Calculated properties

Q: What does PET-OMat-S (machine-learned potential) give for TiIr8 [I4/mmm] (remark: without LO-TO splitting)?
A: The highest zone-center phonon frequency is 249 cm-1.

Task: estimate the PBEsol result for substitutional Zn on the In site in ScInS2 [R-3m] (substituted fraction x = 1/7) (remark: doubtful: the cell's symmetry or starting geometry may have kept it from a lower structure).
Answer: substitution energy 1.13 eV